Calculated properties

Task: estimate the DFT-PBEsol result for Al6PAs3Sb2 (P3m1, #156).
Answer: elastic stiffness c13 33.29 GPa, elastic stiffness c33 137.6 GPa, elastic stiffness c44 27.75 GPa, Hill-averaged Poisson ratio 0.276, empirically predicted hardness HV 5.244 GPa and vL (polycrystal) 5.471 km s⁻¹

Q: What does N12 give for CsK2I3 (P-3m1, #164)?
A: The elastic stiffness c13 is 7.40 GPa, the elastic stiffness c33 is 14.44 GPa, the elastic stiffness c44 is 7.52 GPa, the Hill-averaged Poisson ratio is 0.274, the vL (polycrystal) is 2.220 km s⁻¹ and the polycrystalline transverse sound velocity is 1.239 km s⁻¹.

Task: estimate the BEEF-vdW result for K6Au4BrCl (I4/mmm, #139).
Answer: elastic stiffness c13 7.42 GPa, elastic stiffness c33 32.62 GPa, elastic stiffness c44 6.19 GPa, Hill-averaged Poisson ratio 0.270, vL (polycrystal) 2.361 km s⁻¹ and polycrystalline transverse sound velocity 1.325 km s⁻¹

Q: What does DFT-HSE06 give for NiPtBi2 (P-3m1, #164)?
A: The elastic stiffness c13 is 90.63 GPa, the elastic stiffness c33 is 164.1 GPa, the elastic stiffness c44 is 42.42 GPa, the Hill-averaged Poisson ratio is 0.355, the vL (polycrystal) is 3.427 km s⁻¹ and the polycrystalline transverse sound velocity is 1.625 km s⁻¹.

Task: estimate the DFT-PBEsol result for Mg4ZnO5 (R-3m, #166).
Answer: elastic stiffness c13 79.12 GPa, elastic stiffness c33 340.1 GPa, elastic stiffness c44 93.13 GPa, Hill-averaged Poisson ratio 0.233, vL (polycrystal) 8.507 km s⁻¹ and polycrystalline transverse sound velocity 5.021 km s⁻¹

Q: What does DFT-PBEsol give for CsNaHgTe2 (I-4m2, #119)?
A: The elastic stiffness c13 is 11.87 GPa, the elastic stiffness c33 is 25.09 GPa, the elastic stiffness c44 is 9.43 GPa, the Hill-averaged Poisson ratio is 0.266, the vL (polycrystal) is 2.351 km s⁻¹ and the polycrystalline transverse sound velocity is 1.327 km s⁻¹.

Q: What does DFT-PBEsol give for In4GaAl3As8 (P-4m2, #115)?
A: The elastic stiffness c13 is 48.75 GPa, the elastic stiffness c33 is 90.56 GPa, the elastic stiffness c44 is 42.22 GPa, the Hill-averaged Poisson ratio is 0.281, the empirically predicted hardness HV is 4.908 GPa and the vL (polycrystal) is 4.637 km s⁻¹.

Q: What does AM05 give for SrRuHgH6 (R3m, #160)?
A: The elastic stiffness c13 is 17.49 GPa, the elastic stiffness c33 is 40.22 GPa, the elastic stiffness c44 is 10.87 GPa, the Hill-averaged Poisson ratio is 0.265, the vL (polycrystal) is 3.210 km s⁻¹ and the polycrystalline transverse sound velocity is 1.816 km s⁻¹.

Q: What does DFT-PBEsol give for Ga7As6P (I-4m2, #119)?
A: The elastic stiffness c13 is 50.67 GPa, the elastic stiffness c33 is 112.5 GPa, the elastic stiffness c44 is 56.29 GPa, the Hill-averaged Poisson ratio is 0.242, the empirically predicted hardness HV is 6.722 GPa and the vL (polycrystal) is 5.033 km s⁻¹.

Q: What does DFT-HSE06 give for CsHI2 (I4/mcm, #140)?
A: The elastic stiffness c13 is 4.61 GPa, the elastic stiffness c33 is 10.07 GPa, the elastic stiffness c44 is 3.30 GPa, the Hill-averaged Poisson ratio is 0.284, the vL (polycrystal) is 1.844 km s⁻¹ and the polycrystalline transverse sound velocity is 1.012 km s⁻¹.

Q: What does DFT-PBEsol give for KNaLiVS4 (I-4)?
A: The elastic stiffness c13 is 17.64 GPa, the elastic stiffness c33 is 27.45 GPa, the elastic stiffness c44 is 8.82 GPa, the Hill-averaged Poisson ratio is 0.345, the vL (polycrystal) is 4.125 km s⁻¹ and the polycrystalline transverse sound velocity is 2.006 km s⁻¹.

Task: estimate the DFT-PBEsol result for SrCaRhGa (R3m, #160).
Answer: elastic stiffness c13 14.50 GPa, elastic stiffness c33 27.57 GPa, elastic stiffness c44 6.48 GPa, directionally averaged bare plasma frequency 3.881 eV, basal-plane Drude plasma energy ħω_p 4.078 eV and Drude ħω_p (c-axis component) 3.453 eV

Task: estimate the DFT-PBEsol result for CsRb2Au3As2 (R-3m, #166).
Answer: elastic stiffness c13 18.70 GPa, elastic stiffness c33 48.80 GPa, elastic stiffness c44 11.09 GPa, Hill-averaged Poisson ratio 0.311, vL (polycrystal) 2.232 km s⁻¹ and polycrystalline transverse sound velocity 1.170 km s⁻¹

Q: What does DFT-HSE06 give for ZrRh2Au (P4/mmm)?
A: The elastic stiffness c13 is 164.1 GPa, the elastic stiffness c33 is 319.7 GPa, the elastic stiffness c44 is 122.8 GPa, the Hill-averaged Poisson ratio is 0.301, the vL (polycrystal) is 5.148 km s⁻¹ and the polycrystalline transverse sound velocity is 2.744 km s⁻¹.

Task: estimate the DFT-HSE06 result for Y2CuAl (P4/mmm, #123).
Answer: elastic stiffness c13 49.40 GPa, elastic stiffness c33 110.4 GPa, elastic stiffness c44 50.97 GPa, Hill-averaged Poisson ratio 0.241, vL (polycrystal) 4.963 km s⁻¹ and polycrystalline transverse sound velocity 2.900 km s⁻¹

Q: What does DFT-PBEsol give for In3Ga3AlP7 (R3m, #160)?
A: The elastic stiffness c13 is 40.89 GPa, the elastic stiffness c33 is 151.6 GPa, the elastic stiffness c44 is 35.80 GPa, the Hill-averaged Poisson ratio is 0.272, the empirically predicted hardness HV is 6.136 GPa and the vL (polycrystal) is 5.537 km s⁻¹.